First-principles data

1. Si₃C (C2/m), point defect B(C), 12.5% B: rSCAN density of states within about 0.4 eV of the Fermi level 0.074 states/eV per atom
2. Ca₃Cu₂O₄Cl₂ (I4/mmm), (101) surface plane, 3.8 Å film: r2SCAN (remark: doubtful: it includes the strain energy of another functional's geometry) surface energy 0.92 J/m²